ScFeSb2O6 (No. 1) / r2SCAN+U+rVV10 / mass density: 5.13 g/cc / energy above the convex hull of competing phases: 70 meV per atom
AgGeSiTe4 (No. 15) / r2SCAN+rVV10 / mass density: 5.37 g/cc / energy above the convex hull of competing phases: 16 meV per atom / cohesive energy (E_coh): 3.21 eV/atom
AuVSe3 (P2/m) / r2SCAN+rVV10 / mass density: 6.69 g/cc / energy above the convex hull of competing phases: 49 meV per atom / cohesive energy (E_coh): 3.87 eV/atom / DOS at the Fermi level: 0.16 per eV per atom
VTi2Ca3N6 (No. 11) / DFT (r2SCAN) / mass density: 3.72 g/cc / energy above the convex hull of competing phases: 48 meV per atom / cohesive energy (E_coh): 5.61 eV/atom / DOS at the Fermi level: 0.10 per eV per atom
MnNaK2H6 (No. 225) / DFT (r2SCAN) / mass density: 2.11 g/cc / energy above the convex hull of competing phases: -5 meV per atom / cohesive energy (E_coh): 2.24 eV/atom
W5Ti (No. 123), NM calculation / DFT (r2SCAN) / mass density: 16.88 g/cc / cohesive energy (E_coh): 7.46 eV/atom / DOS at the Fermi level: 0.426 per eV per atom
WBi2O7 (No. 9) / r2SCAN+rVV10 / mass density: 7.62 g/cc / energy above the convex hull of competing phases: 212 meV per atom / cohesive energy (E_coh): 4.85 eV/atom
Al2FeNiS5 (No. 12) / r2SCAN+rVV10 / mass density: 3.27 g/cc / energy above the convex hull of competing phases: 49 meV per atom / cohesive energy (E_coh): 4.52 eV/atom / DOS at the Fermi level: 0.18 per eV per atom